* Cu2ZnGeTe2S2 (space group C2): r2SCAN+rVV10 lattice thermal conductivity κ<sub>a</sub> at 300 K from r2SCAN BTE calculations 6.64 W/(m K), κ<sub>L</sub> along b at 300 K (r2SCAN, phonon BTE) 6.74 W/(m K), c-axis lattice thermal conductivity at 300 K from the Boltzmann transport equation with r2SCAN 6.76 W/(m K), phonon mean free path at which the normalized cumulative κ<sub>L</sub> reaches 0.5 (BTE with r2SCAN, T = 300 K) 132.1 nm, direction-averaged phonon thermal conductivity of the isotopically pure crystal at 300 K from the Boltzmann transport equation with r2SCAN 6.80 W/(m K), 4-phonon to total scattering rate ratio τ<sub>4ph</sub>⁻¹/τ<sub>tot</sub>⁻¹ for heat-carrying modes at 300 K (r2SCAN with dispersion correction) 12.7 %
* Ti4ON (space group Fdd2): r²SCAN K<sub>0</sub> 201 GPa
* orthorhombic CaO<sub>6</sub>SnTi<sub>2</sub> (space group Amm2, No. 38): Boltzmann equation in r2SCAN off-diagonal fraction κ<sub>OD</sub>/κ<sub>L</sub> at 300 K (BTE, r2SCAN) 9.18 %, r2SCAN Boltzmann-transport lattice thermal conductivity anisotropy (highest/lowest direction) at 300 K 2.02, 300 K lattice thermal conductivity (LTC) in the lowest-κ direction from r2SCAN Boltzmann transport calculations 3.37 W/(m K), mean relative spectral width of the phonon modes at 300 K from Boltzmann transport theory at the r²SCAN level 2.48 %, average lattice thermal conductivity at 300 K from the Boltzmann transport equation with r2SCAN 5.21 W/(m K), average lattice thermal conductivity at 300 K for a grain size of 20 nm (r2SCAN) 2.87 W/(m K)
* rhombohedral GdLiTe<sub>2</sub> (space group R-3m, No. 166), (0001) facet: r²SCAN (remark: may be polar) surface energy σ 0.7 J/m²
* orthorhombic Ni<sub>2</sub>W (space group Immm, No. 71): G0W0 from r2SCAN τ<sub>e</sub> at 2 eV (G₀W₀) 6.8 fs, hot-electron inelastic mean free path at 2 eV calculated with G0W0 3.15 nm, hot-electron inelastic mean free path at 5 eV calculated with G0W0 1.6 nm, G0W0 quasiparticle lifetime of holes 2 eV below the Fermi level 5.3 fs, hot-hole inelastic mean free path λ<sub>h</sub> at 2 eV from one-shot GW 1.1 nm
* rhombohedral magnesium hafnate (space group R-3, No. 148): PBE0 E<sub>form</sub> -3.3 eV/atom
* monoclinic GaLuO<sub>4</sub>Zn (space group P2/m, No. 10), (001) facet: r²SCAN surface energy σ 0.7 J/m²
* monoclinic O<sub>4</sub>Y<sub>2</sub> (space group C2/m, No. 12): r²SCAN K<sub>0</sub> 149 GPa
* cubic Mg<sub>3</sub>NiO<sub>4</sub> (space group Pm-3m, No. 221), temperature: 300: Boltzmann equation in the hybrid HSE06 HSE06-BTE average phonon linewidth normalized by frequency at 300 K 0.94 %, relative coherence contribution to the lattice thermal conductivity at 300 K (BTE, HSE06) 1.71 %
* cubic WNiSrBaO6 (space group F-43m, cubic): r2SCAN+U E<sub>form</sub> -2.6 eV/atom
* pyrophanite (MnTiO3) (space group R-3), (01-12) surface: r²SCAN surface energy σ 1.2 J/m²
* orthorhombic As<sub>3</sub>LaZn<sub>3</sub> (space group Pnma, No. 62): derived from AMSET without the carriers' screening of phonons (r2SCAN's bands fitted to HSE06's, with spin-orbit coupling), and from the phonons' Boltzmann equation (r2SCAN) maximum n-type thermoelectric figure of merit at 600 K (κ<sub>L</sub> scaled from 300 K) 0.52
* monoclinic Na<sub>3</sub>SiTe<sub>3</sub> (space group P2<sub>1</sub>/c, No. 14): r²SCAN D<sub>calc</sub> 3.65 g cm⁻³, decomposition energy ΔE<sub>d</sub> (compound minus competing phases) 2 meV atom⁻¹, atomisation energy per atom 2.93 eV/atom; vs expt.: density 3.7 g/cm³ (K6Sn2Te6 type, direct density measurement)
* tetragonal ordered CdSe<sub>0.8</sub>S<sub>0.2</sub> (space group I-4, No. 82): HSE06 calculated min. direct gap 1.63 eV
* hexagonal BaGe<sub>3</sub>O<sub>9</sub>Sn (space group P-6c2, No. 188), (10-12) facet: r²SCAN (remark: may be polar) surface energy σ 1.2 J/m²
* rhombohedral Sc<sub>2</sub>SiTe (space group R-3m, No. 166): Boltzmann equation in the hybrid HSE06 (remark: without scattering by electrons; metallic, and in good metals electrons carry most of the heat; the lattice part leaves out scattering by electrons, so may be too high) Wiedemann–Franz estimate of the electron thermal conductivity in r2SCAN at 300 K 34.00 W/(m K), κ<sub>L</sub>,max/κ<sub>L</sub>,min at 300 K (HSE06, BTE) 1.02, lowest directional lattice thermal conductivity at 300 K from the Boltzmann transport equation with HSE06 8.16 W/(m K), directionally averaged HSE06 κ<sub>L</sub> at 300 K 8.24 W/(m K)